Compound	Space group	Case	Functional	Remark	Result
Cd2ZnS2Se	I-4m2	+1% biaxial strain in the (001) plane, other dimensions held	DFT (PBEsol)	-	mean distance to the nearest neighbour 2.473 Å; shortest distance from Zn to its first shell of neighbours 2.379 Å; longest distance from Zn to its first shell of neighbours 2.379 Å
ScTaC2	P63/mmc	on the lattice of ScTaN2	DFT (PBEsol)	-	mean distance to the nearest neighbour 2.181 Å; mean distance from the C site to its 6 nearest neighbours 2.194 Å
GaN	-	+3% biaxial strain in the (0001) plane, other dimensions held	DFT (PBEsol)	-	mean distance to the nearest neighbour 1.975 Å; shortest distance from Ga to its first shell of neighbours 1.975 Å; longest distance from Ga to its first shell of neighbours 1.990 Å
SnZrF6	-	nanosheet, +1% biaxial strain in its plane	DFT (PBE)	-	mean distance to the nearest neighbour 2.082 Å; height between the outermost atoms 4.378 Å; shortest distance from Zr to its first shell of neighbours 2.051 Å; longest distance from Zr to its first shell of neighbours 2.266 Å
In3GaAs2Bi2	P-4m2	on the lattice of In3GaAs2Sb2	DFT (PBE)	-	mean distance to the nearest neighbour 2.692 Å; mean distance from the Bi site to its 4 nearest neighbours 2.799 Å
sellaite (MgF2)	-	+3% biaxial strain in the (001) plane, other dimensions held	DFT (PBE)	-	mean distance to the nearest neighbour 2.036 Å; shortest distance from F to its first shell of neighbours 2.036 Å; longest distance from F to its first shell of neighbours 2.082 Å
MnCoSeTe	-	nanosheet	DFT (PBE)	doubtful	mean distance to the nearest neighbour 2.429 Å; height between the outermost atoms 3.135 Å; lattice constant a 3.785 Å; lattice constant b 3.871 Å; mean distance from the Mn site to its 8 nearest neighbours 2.593 Å
alpha-AgSbS2	C2/c	+1.5% uniaxial strain along [001], other dimensions held	DFT (r2SCAN)	-	mean distance to the nearest neighbour 2.458 Å; shortest distance from Ag to its first shell of neighbours 2.394 Å; longest distance from Ag to its first shell of neighbours 2.643 Å
HfNiGe2	Pmn21	+2.4% uniaxial strain along [001], other dimensions held	DFT (PBEsol)	-	mean distance to the nearest neighbour 2.472 Å; shortest distance from Hf to its first shell of neighbours 2.711 Å; longest distance from Hf to its first shell of neighbours 3.115 Å
HfSTe	-	sheet, +2.4% biaxial strain in its plane	DFT (PBEsol)	-	mean distance to the nearest neighbour 2.652 Å; height between the outermost atoms 3.112 Å; shortest distance from S to its first shell of neighbours 2.534 Å; longest distance from S to its first shell of neighbours 2.534 Å
In6AlSb7	Cm	on the lattice of Ga6AlSb7	DFT (PBE)	-	mean distance to the nearest neighbour 2.672 Å; mean distance from the In site to its 4 nearest neighbours 2.715 Å
demicheleite-(I) (BiSI)	Pnma	+3% uniaxial strain along [010], other dimensions held	PBE+D3(BJ)	-	mean distance to the nearest neighbour 2.817 Å; shortest distance from I to its first shell of neighbours 3.228 Å; longest distance from I to its first shell of neighbours 3.228 Å
Ta2Al	P42/mnm	on the lattice of V2Al	DFT (PBE)	-	mean distance to the nearest neighbour 2.477 Å; mean distance from the Ta site to its first shell of neighbours 2.789 Å
Cu2NBr	C2	on the lattice of Cu2NCl	DFT (PBEsol)	-	mean distance to the nearest neighbour 2.017 Å; mean distance from the Br site to its 4 nearest neighbours 2.469 Å
Ba2Bi	I4/mmm	+2% biaxial strain in the (001) plane, other dimensions held	DFT (PBE)	-	mean distance to the nearest neighbour 3.658 Å; shortest distance from Ba to its first shell of neighbours 3.604 Å; longest distance from Ba to its first shell of neighbours 4.733 Å
TaS2	-	sheet, +1% biaxial strain in its plane	DFT (PBE)	-	mean distance to the nearest neighbour 2.491 Å; height between the outermost atoms 3.105 Å; shortest distance from Ta to its first shell of neighbours 2.491 Å; longest distance from Ta to its first shell of neighbours 2.491 Å
Cd2MnS2Se	P3m1	on the lattice of Cd2ZnS2Se	DFT (PBE)	-	mean distance to the nearest neighbour 2.516 Å; mean distance from the Mn site to its 4 nearest neighbours 2.483 Å
YSc5N6	Pmmm	+1.6% biaxial strain in the (001) plane, other dimensions held	DFT (r2SCAN)	-	mean distance to the nearest neighbour 2.282 Å; shortest distance from Y to its first shell of neighbours 2.332 Å; longest distance from Y to its first shell of neighbours 2.384 Å
CuPt-ordered Ga2AsSb	R3m	+3% uniaxial strain along [0001], other dimensions held	DFT (r2SCAN)	-	mean distance to the nearest neighbour 2.540 Å; shortest distance from As to its first shell of neighbours 2.500 Å; longest distance from As to its first shell of neighbours 2.545 Å
Pb3Ge13	P3m1	+1.5% shear strain between [1-100] and [0001]	DFT (PBE)	-	mean distance to the nearest neighbour 2.550 Å; shortest distance from Ge to its first shell of neighbours 2.475 Å; longest distance from Ge to its first shell of neighbours 2.807 Å
calcite-type VBO3	-	+1% biaxial strain in the (0001) plane, other dimensions held	DFT (PBE)	-	mean distance to the nearest neighbour 1.525 Å; shortest distance from B to its first shell of neighbours 1.392 Å; longest distance from B to its first shell of neighbours 1.392 Å
tetragonal NbRu	-	+2.4% shear strain between [110] and [001]	DFT (PBE)	-	mean distance to the nearest neighbour 2.720 Å; shortest distance from Ru to its first shell of neighbours 2.720 Å; longest distance from Ru to its first shell of neighbours 3.414 Å
Sb3AlPAs3	Pm	on the lattice of In3AlPAs3	DFT (PBEsol)	-	mean distance to the nearest neighbour 2.561 Å; mean distance from the Sb site to its 4 nearest neighbours 2.749 Å
PdFeCo	I4mm	on the lattice of MnFeCo	DFT (PBE)	-	mean distance to the nearest neighbour 2.407 Å; mean distance from the Pd site to its 12 nearest neighbours 2.520 Å
InGa2Al2Sb5	Imm2	+2% biaxial strain in the (100) plane, other dimensions held	DFT (PBEsol)	-	mean distance to the nearest neighbour 2.710 Å; shortest distance from Sb to its first shell of neighbours 2.685 Å; longest distance from Sb to its first shell of neighbours 2.829 Å
HfZrN2	P-6m2	+3.6% uniaxial strain along [0001], other dimensions held	DFT (PBE)	-	mean distance to the nearest neighbour 2.307 Å; shortest distance from N to its first shell of neighbours 2.298 Å; longest distance from N to its first shell of neighbours 2.332 Å
Mn2PdZn	P4/mmm	+1% biaxial strain in the (001) plane, other dimensions held	DFT (PBE)	-	mean distance to the nearest neighbour 2.684 Å; shortest distance from Mn to its first shell of neighbours 2.680 Å; longest distance from Mn to its first shell of neighbours 3.196 Å
SrCaZrMoO6	Pmmm	on the lattice of SrCaZrMnO6	DFT (PBEsol)	-	mean distance to the nearest neighbour 2.105 Å; mean distance from the Mo site to its 6 nearest neighbours 1.940 Å
trigonal Te	P3121	+2% biaxial strain in the (0001) plane, other dimensions held	DFT (PBE)	-	mean distance to the nearest neighbour 2.878 Å; shortest distance from Te to its first shell of neighbours 2.878 Å; longest distance from Te to its first shell of neighbours 2.878 Å
CSi3	P-4m2	+0.75% shear strain between [100] and [001]	DFT (PBEsol)	-	mean distance to the nearest neighbour 2.048 Å; shortest distance from Si to its first shell of neighbours 1.974 Å; longest distance from Si to its first shell of neighbours 2.276 Å
Cu2InGaTe4	I-4	+3% uniaxial strain along [001], other dimensions held	DFT (PBEsol)	-	mean distance to the nearest neighbour 2.618 Å; shortest distance from Te to its first shell of neighbours 2.571 Å; longest distance from Te to its first shell of neighbours 2.822 Å
NbTi3Si2Ge2	Pmmm	+2% uniaxial strain along [001], other dimensions held	DFT (r2SCAN)	-	mean distance to the nearest neighbour 2.628 Å; shortest distance from Ti to its first shell of neighbours 2.613 Å; longest distance from Ti to its first shell of neighbours 3.000 Å